- monoclinic Hf2GeSiO8 in P2/m, #10: optB88-vdW electron effective mass 0.44 m_e
- trigonal HfPt2S2Se4 in P3m1, #156, -1.6% (0001) biaxial strain: HSE06+D3 computed minimum direct energy gap 1.717 eV, E_strain 6.495 meV/atom, ⟨σ∥⟩ (tension positive) -2.921 GPa
- orthorhombic Sn2BiSbS5 in Cmc2_1, #36: r2SCAN mass density 5.005 g/cm^3, avg. NN distance rNN 2.639 Å, length of lattice vector a 3.949 Å, b lattice parameter 18.13 Å, c 13.50 Å, mean first-shell distance at the S site 2.983 Å
- orthorhombic Mn4Cu3Al in Immm, #71, at 3 GPa: PBEsol average DOS within approximately ±0.2 eV of the Fermi level 0.829 states/eV per atom
- tetragonal Ta4RhSn in I422, #97: HSE06 lowest ω_opt(Γ) (< 0 if imaginary) 33.95 1/cm
- tetragonal Ti7Pb in I4/mmm, #139: PET-MAD-S 1.6 (machine-learned potential) mean atomic volume 18.2 Å³/atom
- monoclinic Y2Re2CSi2 in C2/m, #12, at 3 GPa: PBEsol average DOS within approximately ±0.2 eV of the Fermi level 0.533 states/eV per atom
- rhombohedral Sc4Se3Te3 in R-3m, #166, +0.75% (0001) biaxial strain: HSE06+D3 (0001) out-of-plane strain -0.396 %